According to HSE06-D3(BJ)//r²SCAN+rVV10, the reaction O-H* + O-Hf(OH)3* → (O)2Hf(OH)2* + H2O (condensation; following O-H* + HfCl4 → O-HfCl3* + HCl and then O-HfCl3* + H2O → O-HfCl2(OH)* + HCl and then O-HfCl2(OH)* + H2O → O-HfCl(OH)2* + HCl and then O-HfCl(OH)2* + H2O → O-Hf(OH)3* + HCl; the grafted Hf is bonded to one O and two OH of the surface) on hydroxylated α-Al2O3(0001), with 15.3 bridging OH per nm² (1.37 nm² cell) (remark: not checked against measurements) has an energy barrier of 0.66 eV, a backward barrier from the adsorbed products of 0.37 eV and a ΔE‡_overall, largest rise from any state to a subsequent one, desorption step included of 1.62 eV.
According to HSE06 on r²SCAN geometries, an O atom (bonded to 1 In and 3 Zn; 3.02 Å from the defect) at an O vacancy (charge +2; the missing O was bonded to 1 In and 3 Zn; nearest metals Zn at 2.0 Å, Zn at 2.2 Å, In at 2.4 Å, Zn at 2.7 Å and Zn at 3.3 Å) in amorphous indium-zinc oxide (1:2 In:Zn) (remark: such values missed their lab check; a learned potential made the glass; includes a lasting rearrangement of the glass) has a ¹⁷O quadrupolar coupling constant C_Q of 5.04 MHz.
At the DFT (r2SCAN) level, the I2 stacking fault on (0001) in a random wurtzite Al0.667Sc0.333N alloy (no segregation) (remark: a relaxation didn't converge) shows a fault-normal dilatation of 0.222 Å.
According to r²SCAN ΔSCF on r²SCAN+rVV10 geometries, a Si atom (bonded to N and 3 C; one of 2 alike) of intact adsorbed SiMe3(NHSiMe3) on TiSi₂(001) (Strukturbericht C54, clean surface) (coverage 0.64 × 10¹⁴ cm⁻²) (remark: its lab check passed, but had no case like this; the thin slab distorts; the surface is metastable, as it has a lower form; a bond of the surface opens) has an initial-state Si 2p3/2 chemical shift referenced to the substrate signal of 0.63 eV.